Simulation summary

Crystal & Symmetry & Functional & Remark & Result & expt. \\
\hline
ScMg$_2$ & #164 & r2SCAN & the magnetic order is undecided & largest local moment 0.35 μB; saturation magnetization 0.09 T; absolute spin polarisation at the Fermi level 8 %; energy by which FM order is favored over the best competing order 2 meV per magnetic atom & - \\
CoPt$_3$Al$_4$ & #229 & r2SCAN & - & largest local moment 1.55 μB; saturation magnetization 0.17 T; absolute spin polarisation at the Fermi level 7 %; energy by which FM order is favored over the best competing order 10 meV per magnetic atom & - \\
Zr$_4$Mn$_3$Fe$_3$Co$_2$ & #38 & r2SCAN & - & largest local moment 3.12 μB; saturation magnetization 0.94 T; absolute spin polarisation at the Fermi level 19 %; energy by which FM order is favored over the best competing order 33 meV per magnetic atom & - \\
Ba$_{24}$AuZr$_5$O$_{34}$(O$_2$) & #1 & r²SCAN0 & the magnetic order is undecided & largest local moment 0.37 μB; saturation magnetization 0.01 T & - \\
Ba$_4$CaSi$_2$Sb & #140 & r2SCAN & the magnetic order is undecided & largest local moment 0.05 μB; saturation magnetization 0.03 T; absolute spin polarisation at the Fermi level 51 % & - \\
CrGe$_3$Te$_5$ & #156 & r²SCAN+rVV10 & the magnetic order is undecided & largest local moment 3.19 μB; saturation magnetization 0.00 T; absolute spin polarisation at the Fermi level 0.00 %; energy by which FM order is favored over the best competing order -1 meV per magnetic atom & - \\
Nb3Au & Pm-3n & r2SCAN & the magnetic order is undecided & largest local moment 0.14 μB; saturation magnetization 0.11 T; absolute spin polarisation at the Fermi level 14 %; energy by which FM order is favored over the best competing order 2 meV per magnetic atom & - \\
LiMgFe$_4$As$_4$ & #99 & r2SCAN & - & largest local moment 2.82 μB; saturation magnetization 0.00 T; absolute spin polarisation at the Fermi level 0.00 %; energy by which FM order is favored over the best competing order -106 meV per magnetic atom & - \\
Hf$_3$Ru$_4$Bi & #229 & r²SCAN+rVV10 & the magnetic order is undecided & largest local moment 0.22 μB; saturation magnetization 0.06 T; absolute spin polarisation at the Fermi level 32 %; energy by which FM order is favored over the best competing order 2 meV per magnetic atom & - \\
Co$_2$NiPt$_3$ & #12 & r2SCAN & - & largest local moment 2.19 μB; saturation magnetization 0.88 T; absolute spin polarisation at the Fermi level 50 %; energy by which FM order is favored over the best competing order 18.9 meV per magnetic atom & - \\
TiTa$_6$V$_{12}$WS$_{38}$ & #143 & r2SCAN & - & largest local moment 1.59 μB; saturation magnetization 0.00 T & - \\
GdFeSc30Te16Se32 & Fmm2 & r²SCAN+rVV10 & the magnetic order is undecided & largest local moment 7.00 μB; saturation magnetization 0.07 T; energy by which FM order is favored over the best competing order 0.0 meV per magnetic atom & - \\
EuMg$_{11}$Si$_{12}$O$_{36}$ & #25 & r2SCAN & the magnetic order is undecided & largest local moment 6.58 μB; saturation magnetization 0.16 T; energy by which FM order is favored over the best competing order 0.0 meV per magnetic atom & - \\
GdCu$_8$Mg$_3$InSi$_3$Te$_4$Se$_{12}$ & #6 & r2SCAN & the magnetic order is undecided & largest local moment 6.99 μB; saturation magnetization 0.11 T; energy by which FM order is favored over the best competing order -1 meV per magnetic atom & - \\
BaSr$_6$GdMg$_8$O$_{16}$ & #6 & r2SCAN & - & largest local moment 7.06 μB; saturation magnetization 0.00 T; energy by which FM order is favored over the best competing order -49 meV per magnetic atom & - \\
SnMoO4 & I41md & SCAN & - & largest local moment 1.12 μB; saturation magnetization 0.33 T; absolute spin polarisation at the Fermi level 100 %; energy by which FM order is favored over the best competing order 18 meV per magnetic atom & - \\
PtW$_7$F$_{48}$ & #6 & r²SCAN+rVV10 & the magnetic order is undecided & largest local moment 0.69 μB; saturation magnetization 0.03 T & - \\
FeInGaO$_4$ & #10 & r²SCAN+U & - & largest local moment 3.35 μB; saturation magnetization 0.00 T; energy by which FM order is favored over the best competing order -42 meV per magnetic atom & - \\
GdSn$_{22}$NbO$_{48}$ & #35 & r2SCAN & the magnetic order is undecided & largest local moment 6.81 μB; saturation magnetization 0.09 T; energy by which FM order is favored over the best competing order 0.0 meV per magnetic atom & - \\
rock-salt cobaltous oxide & - & HSE06 & - & largest local moment 2.61 μB; saturation magnetization 0.00 T & ordered moment = 3.8 μB (for Co, bulk) \\
ScCoGe & #62 & r2SCAN & - & largest local moment 0.98 μB; saturation magnetization 0.00 T; absolute spin polarisation at the Fermi level 0.00 %; energy by which FM order is favored over the best competing order -38 meV per magnetic atom & - \\
Cu$_2$Mg$_5$NiO$_8$ & #123 & r²SCAN+U & - & largest local moment 1.67 μB; saturation magnetization 0.00 T; absolute spin polarisation at the Fermi level 100 %; energy by which FM order is favored over the best competing order -48 meV per magnetic atom & - \\
Tl2Ba5Mn5(SO4)12 & P2 & r²SCAN+U & the magnetic order is undecided & largest local moment 4.30 μB; saturation magnetization 0.28 T; energy by which FM order is favored over the best competing order 0.0 meV per magnetic atom & - \\
LiTa2Se4 & Pmma & r2SCAN & - & largest local moment 0.18 μB; saturation magnetization 0.00 T; absolute spin polarisation at the Fermi level 0.00 %; energy by which FM order is favored over the best competing order -6 meV per magnetic atom & - \\